Q: What does optB88-vdW//rev-vdW-DF2 give for Al(CH3CH(CH2)CH3)3 adsorbed on Al/Ni-terminated NiAl(110) precovered with 1.8 acac per nm² (1.64 nm² cell, acac: acetylacetonate) (remark: the same calculation in rev-vdW-DF2 missed its lab check on clean surfaces)?
A: The adsorption energy ΔE_ads (exothermic negative) is -1.53 eV.

Q: What does r2SCAN give for a He_i center in tetragonal Ti2N [P42/mnm] (alternative low-energy configuration, He coordinated to 4 Ti and 4 N, 1.93 Å from the closest Ti site of the defect-free lattice)?
A: The d_min(He-Ti) is 2.06 Å and the d_min(He-N) is 2.56 Å.

Task: estimate the rev-vdW-DF2 result for SiH3SiH2 adsorbed on the I-precovered Si-terminated C54-TiSi2(111) surface (5.9 I/nm²) (1.36 nm² surface supercell) (remark: the layer rearranges into a higher form than its reference, and a lower one may exist; the layer has a lower arrangement that the search missed).
Answer: shortest bond between an Si atom of the adsorbate and an Si atom of the surface 2.35 Å, minimum adsorbate–surface Si–Ti distance 2.86 Å, minimum adsorbate–surface H–Ti distance 2.00 Å, longest intra-adsorbate Si-H bond length 1.56 Å and adsorbate Si–Si bond length 2.35 Å

Task: estimate the PBEsol ΔSCF on r2SCAN+rVV10 geometries result for a C atom (in C7H17HfN2O2; bonded to 2 H, N and C; one of 2 alike) of the adsorbed product of the step O-Hf(NEtMe)3* + HCOOH → O-Hf(NEtMe)2(O2CH)* + HNEtMe (earlier: Hf(NEtMe)4 binds at O-H and loses NEtMe as HNEtMe) on α-cristobalite SiO2(101) surface with 4.9 single silanol groups per nm² (adsorbate coverage of 0.61 per nm²) (remark: its lab check passed, but had no case like this; the product may have lower forms).
Answer: BE(C 1s) relative to E_vac of the surface prior to adsorption (single-line experimental calibration) 290.86 eV

Task: estimate the r2SCAN result for an In atom (bonded to 4 O and 1 H; to 5 O without the defect; 1.80 Å from the defect) at an O vacancy with one H 2.1 Å away (charge -1; as H on metal; the missing O was bonded to 1 In and 3 Zn; the metals nearest to the vacant site are Zn at 1.6 Å, Zn at 1.9 Å, In at 2.0 Å, Zn at 2.7 Å and Zn at 3.3 Å) in amorphous In-Ga-Zn oxide (In:Ga:Zn = 3:1:1) (remark: such values missed their lab check, which had only other elements; a learned potential made the glass; it may ionize in a larger cell; metals trap two of the electrons, and in HSE06 such forms are almost never as stable as charge +1).
Answer: ¹¹⁵In NMR quadrupolar coupling parameter C_Q -289 MHz and electric field gradient asymmetry parameter 0.12

Task: estimate the PBEsol result for Nb5/Ta(110) (minimum-energy configuration found, non-reacted with the surface) (remark: the same calculation in r2SCAN+rVV10 missed its lab check).
Answer: energy released per atom when isolated adatoms aggregate into the cluster (positive if exothermic) 0.73 eV, detachment energy of one atom to an isolated adatom 0.90 eV, energy per atom relative to the bulk metal 0.47 eV and dissociation energy into adsorbed 3-atom and 2-atom clusters 1.15 eV

Q: What does rev-vdW-DF2 with HSE06 band edges give for a W_Bi center in rhombohedral Bi2Te3 [R-3m] (Δμ_i = 0 for all elements, relative to the elemental phases) (remark: not checked against measurements)?
A: The ΔH_f (E_F = E_VBM + E_g/2) is 2.51 eV and the most stable charge state with the Fermi level at midgap is 0.00 e.

Task: estimate the RPBE result for hexagonal Ti5Si3 [P63/mcm] (Mn5Si3 prototype, fully relaxed shear in the (01-10)[0001] slip system).
Answer: true stress in shear at 1.4% strain 1.26 GPa, true stress in shear at 3.5% strain 3.13 GPa, true stress in shear at 7% strain 6.14 GPa, true stress in shear at 10.5% strain 8.96 GPa, true stress in shear at 14% strain 11.6 GPa and true stress in shear at 17.5% strain 13.9 GPa

Task: estimate the DD-PBE0 result for O interstitial in amorphous In-Ga-Zn-O (In:Ga:Zn = 1:3:2) (averaged across sites) (remark: a learned potential made the glass; not checked against measurements; it may sooner change its charge at most sites; a lower hop is often missed).
Answer: lowest single-hop barrier (charge 0, the O-O bond passes to another pair of O) 1.55 eV

Task: estimate the optB88-vdW//rev-vdW-DF2 result for the reaction SiF4* → SiF3* + F* on Si-terminated Mo5Si3(110) (remark: the same calculation in rev-vdW-DF2 missed its lab check).
Answer: activation energy from the adsorbed reactant 0.84 eV and apparent activation energy relative to the gas-phase reactant 0.54 eV

Q: What does BEEF-vdW on rev-vdW-DF2 geometries give for an ordered monolayer of the thiol C11H24OS (R-SH → RS* + ½ H2, R = 11-hydroxyundecyl) on clean RuAl(110) (remark: this kind of calculation missed its lab check; r2SCAN+rVV10's magnetism here may be an artefact)?
A: The coverage Γ of lowest E per molecule (tested at 3.19, 3.99 and 5.32) is 3.99 molecules/nm².

Task: estimate the ωB97X-D3(BJ) result for the reactant complex of the gas-phase ligand exchange Rh(EtCp)(chd) + AlH3 → RhH(chd) + AlH2(EtCp) (singlet; chd: 1,3-cyclohexadiene).
Answer: Rh–C separation for the bond that undergoes scission in the reaction 2.20 Å, Mayer bond index of the Rh-C bond that the reaction cleaves 1.91, Al–H separation for the bond that undergoes scission in the reaction 1.60 Å, Mayer bond index of the Al-H bond that the reaction cleaves 0.91, d(Rh–H) for the bond formed by the reaction 3.40 Å and Mayer bond order (MBO) of the Rh–H bond created during the reaction 0.03

Task: estimate the ωB97X-D3(BJ) result for gaseous Cu(nacnac)(NCMe) (name: (acetonitrile)(N,N'-dimethyl-2,4-pentanediiminato)copper).
Answer: smallest copper–nitrogen internuclear separation (central atom to ligand) 1.916 Å, longest centre–ligand distance r_max(Cu–N) 1.964 Å, min ∠N-Cu-N 101 deg and largest N–Cu–N bond angle 152 deg

Task: estimate the HSE06-D3//r2SCAN+rVV10 result for HNMe2 adsorbed on GaAs(100)-(2×2), ending in As dimers with one H each (undissociated, 0.78 molecules/nm²) (remark: not checked against measurements).
Answer: adsorbate binding energy E_b (more negative = stronger binding) -0.58 eV

Task: estimate the r2SCAN with half a core hole result for an O atom (neighbours Zn at 1.92 Å (which has 4 O), Zn at 1.93 Å (4 O), Zn at 1.95 Å (4 O), Zn at 1.99 Å (4 O)) in amorphous In-Zn-O with In:Zn = 2:1 (sample 3, generated by quenching, no defect introduced, smeared by 1 eV, energy axis anchored to the peak position measured for ZnO) (remark: such values missed their lab check; a learned potential made the glass).
Answer: E_onset (O K-edge, σ = 0.25 Mb) 532.73 eV, intensity-weighted mean energy of the O K-edge absorption (528–548 eV) 538.98 eV and O K-edge NEXAFS peak energy (sole peak) 535.9 eV

Q: What does HSE06 give for F on O's site next to interstitial H in HfO2 [Pca21] (charge -1, spin 1/2, on the O site with 3 Hf at a mean 2.10 Å, about C1 symmetry, nucleus: O with 4 Hf at 2.10 to 2.24 Å, 3.93 Å from the atom with the most spin) (remark: this charge is never the stable one; the electron may be partly the host's own)?
A: The net p-electron spin within the atom's projector augmented-wave sphere is 0.012 electrons.

Q: What does PBEsol on rescaled r2SCAN geometries give for an additional F atom in a-Al60Ti40 (1 cell, minimum-energy site, neighbor distances d(Ti) = 2.00, 2.03, 2.06, 2.08 Å, excl. ZPE) (remark: not checked against measurements; a learned potential made the glass)?
A: The ΔE_sol per atom from F2(g) at the lowest-energy site is -3.53 eV.

Q: What does HSE06 on r2SCAN geometries give for a Ga atom (bonded to 5 O; 3.53 Å from the defect) at an O vacancy (charge 0; the missing O was bonded to 1 In and 2 Ga; nearest metals In at 1.8 Å, Ga at 1.8 Å, Ga at 3.0 Å, Ga at 3.1 Å and Ga at 3.5 Å) in amorphous In-Ga-O with In:Ga = 1:5 (remark: such values missed their lab check; a learned potential made the glass)?
A: The gallium-71 quadrupolar coupling C_Q is 10.5 MHz.

Q: What does r2SCAN molecular dynamics give for one impact of a neutral 25 eV Xe atom on clean Si(100)-p(2×2) (buckled dimers) + 13.5 F/nm² (polar angle 0°, aim 0.1 Å from highest Si, trajectory clearing an F at 0.8 Å above the top by 1.30 Å and an F at 0.6 Å above the top by 1.50 Å, T_slab = 0 K) (remark: not checked against measurements; the slab is thin for this impact; one trajectory, not a mean)?
A: The final translational energy E_f of scattered Xe is 1.31 eV, the fraction of incident energy retained by the reflected Xe is 5.2 %, the angle of reflection θ_r of Xe relative to the normal is 21 deg and the θ_scat of reflected Xe (measured from the incident direction) is 159 deg.

Q: What does ωB97M-V//ωB97X-D3(BJ) give for the gas-phase dissociative electron attachment e⁻ + Pt(MeCp)Me2(NH2) → Pt(MeCp)Me2⁻ + NH2 (remark: not checked against measurements)?
A: The E_th (thermochemical, 0 K) is 0.51 eV.

Q: What does HISS give for C on Si's site near the interface of nitrided SiO2 on the polar faces of 4H-SiC (2.7 Å into the amorphous SiO2 from interface 2, the C face, (000-1), of 4H-SiC against nitrided SiO2, at a site bonded to 4 O) (remark: one site in one model; shallow levels aren't counted)?
A: The equilibrium defect charge for any Fermi-level position in the band gap of 4H-SiC is 0.00 e.

Task: estimate the LAK with a full core hole on r2SCAN geometries result for an O atom (neighbours Ga at 1.83 Å (which has 5 O), Zn at 2.09 Å (5 O), In at 2.10 Å (6 O)) in amorphous In-Ga-Zn-O (In:Ga:Zn = 2:3:1) (sample 5, generated by quenching, no defect introduced, smeared by 1 eV, energy axis anchored to the peak position measured for ZnO) (remark: such values missed their lab check; a learned potential made the glass).
Answer: E_onset (O K-edge, σ = 0.25 Mb) 531.34 eV, intensity-weighted mean energy of the O K-edge absorption (528–548 eV) 538.58 eV, oxygen K-edge absorption peak energy (1st of 4 peaks) 534.6 eV, O K-edge absorption peak energy (2nd of 4 peaks) 540.0 eV, oxygen K-edge NEXAFS peak position (3rd peak out of 4) 541.9 eV and X-ray absorption peak energy E_p (O K edge, 4th of 4 peaks) 545.9 eV

Q: What does optB88-vdW on rev-vdW-DF2 geometries give for an ordered monolayer of the sulfonic acid C12H26O3S (R-SO3H → RSO3* + H*, R = dodecyl, H* on a surface anion) on clean AlN(10-10) (packing density 4.32 molecules/nm², 2 per supercell) (remark: not checked against measurements)?
A: The ΔE_rxn per molecule (vs uncoated surface + gas, negative if favourable) is -5.82 eV.

Task: estimate the HSE06 on r2SCAN+rVV10 geometries result for an antiparallel bilayer of H-WTe2 on HfS2 in AbC BaB stacking (stacking written from the bottom layer up, anion sites capitalized, lattice mismatch fully accommodated by strain) (remark: not checked against measurements; rough, as the gap is nearly or fully closed).
Answer: computed VBM–CBM gap 0.03 eV